{"compound": "V_O defect in the interface region of a-SiO2 on a-InGaZnO4, interface model 2", "system": "3.2 angstroms inside the InGaZnO4 (amorphous) from interface 1", "method": "DFT-r2SCAN", "remark": "one site in one model; a metastable level in HSE06; the glass itself may hold the carrier; the same calculation in HSE06 missed its lab check", "E_t − E_v (+1/0), a-InGaZnO4 [eV]": 1.12}
{"compound": "V_O with added N near the a-Al2O3/a-InGaZnO4 interface", "system": "0.6 angstroms inside the Al2O3 (amorphous) from interface 1", "method": "TASK", "remark": "one site in one model; a metastable level in HSE06; the glass itself may hold the carrier; includes a wider rearrangement of the stack; its depth differs with its charge; the same calculation in HSE06 missed its lab check", "E_t − E_v (+2/+1), a-InGaZnO4 [eV]": 0.88, "E_t − E_v (+1/0), a-InGaZnO4 [eV]": 0.37}